DFT results

LC-ωPBE-D3(BJ)/SMD//B3LYP-D4 run on aqueous oxidation of the Si-Si bond of SiH2(NH2)-SiH3 (a cluster model of silicon-rich nitride) by peracetic acid, stepwise oxidative pathway, 1 M etchant, 3 added explicit waters (remark: this method missed its lab check) finished: Gibbs free energy of the intermediate (adduct) relative to the separated reactants at 25 °C = -18.7 kJ/mol, ΔG_TS2 relative to the separated reactants, 2 Si-O bond formations with Si-Si and O-O scission, 25 °C = 44.7 kJ/mol, Gibbs free energy change from the separated reactants to the product complex at 25 °C = -551.5 kJ/mol